First-principles data

- gas-phase ion-pair formation e⁻ + TeH(NEtMe) → Te(NEtMe)⁺ + H⁻ + e⁻: CCSD(T)//ωB97X-D3(BJ) (remark: not checked against measurements; a ground state's spin is unsure) E_th (thermochemical, 0 K) 9.07 eV
- Cl⁻ + ZrCl2(NC4H8)⁺ ion-pair channel of gas-phase ZrCl3(NC4H8) under electron impact, ligand: pyrrolidino: r²SCAN-D4//ωB97X-D3(BJ) (remark: not checked against measurements) E_th (thermochemical, 0 K) 8.08 eV
- reaction AlH(NH2)(g) + e⁻ → Al(NH2)⁺(g) + H(g) + 2e⁻: r²SCAN-D4//ωB97X-D3(BJ) (remark: not checked against measurements) E_th (thermochemical, 0 K) 10.19 eV
- the gas-phase ion-pair formation e⁻ + TaOF → TaF⁺ + O⁻ + e⁻: ωB97M-V//ωB97X-D3(BJ) (remark: not checked against measurements; spin-contaminated) E_th (thermochemical, 0 K) 13.94 eV
- gas-phase EI fragmentation pathway CoF4 + e⁻ → CoF3 + F⁺ + 2e⁻: PBE0-D3(BJ)//ωB97X-D3(BJ) (remark: not checked against measurements) E_th (thermochemical, 0 K) 19.14 eV
- gas-phase ion-pair formation e⁻ + SiF2(NHMe) → SiF(NHMe)⁺ + F⁻ + e⁻: r²SCAN-D4//ωB97X-D3(BJ) (remark: not checked against measurements) E_th (thermochemical, 0 K) 10.23 eV
- gas-phase dissociative electron attachment e⁻ + MoCpH(CO)3 → MoCp(CO)3 + H⁻: B2GP-PLYP-D3(BJ)//ωB97X-D3(BJ) (remark: not checked against measurements) E_th (thermochemical, 0 K) 2.30 eV
- reaction POF(g) + e⁻ → PO⁺(g) + F(g) + 2e⁻: B2GP-PLYP-D3(BJ)//ωB97X-D3(BJ) (remark: not checked against measurements) E_th (thermochemical, 0 K) 13.90 eV
- Cl⁻ + CHBrI⁺ ion-pair channel of gas-phase CHClBrI under electron impact: B2GP-PLYP-D3(BJ)//ωB97X-D3(BJ) (remark: not checked against measurements) E_th (thermochemical, 0 K) 7.42 eV
- electron-impact dissociative attachment of OsO3F2 gas forming OsO3F and F⁻: ωB97M-V//ωB97X-D3(BJ) (remark: not checked against measurements) E_th (thermochemical, 0 K) -0.48 eV
- electron-impact dissociative attachment of P(O)H2 gas forming P(O)H and H⁻: CCSD(T)//ωB97X-D3(BJ) (remark: not checked against measurements) E_th (thermochemical, 0 K) 1.28 eV
- the gas-phase dissociative ionization e⁻ + BH(NMe2)2 → B(NMe2)2⁺ + H + 2 e⁻: B2GP-PLYP-D3(BJ)//ωB97X-D3(BJ) (remark: not checked against measurements) E_th (thermochemical, 0 K) 9.28 eV
- Cl⁻ + Hf(SiH3)Cl2⁺ ion-pair channel of gas-phase Hf(SiH3)Cl3 under electron impact: r²SCAN-D4//ωB97X-D3(BJ) (remark: not checked against measurements) E_th (thermochemical, 0 K) 9.21 eV
- gas-phase EI fragmentation pathway SeOCl + e⁻ → SeO + Cl⁺ + 2e⁻: ωB97M-V//ωB97X-D3(BJ) (remark: not checked against measurements) E_th (thermochemical, 0 K) 15.27 eV
- H atom elimination from SnHCl upon gas-phase electron capture to leave the SnCl⁻ anion: B2GP-PLYP-D3(BJ)//ωB97X-D3(BJ) (remark: not checked against measurements) E_th (thermochemical, 0 K) 1.12 eV
- gas-phase dissociative ionization e⁻ + ZnCl(NEtMe) → ZnCl + NEtMe⁺ (rearranged) + 2 e⁻: ωB97M-V//ωB97X-D3(BJ) (remark: not checked against measurements) E_th (thermochemical, 0 K) 8.07 eV